r2SCAN+rVV10 run on PbSe(111)/Ag₂ZnSiS₄(010) interface finished: work of separation = 0.26 J/m², shortest distance across = 3.11 Å, interface dipole = -0.26 eV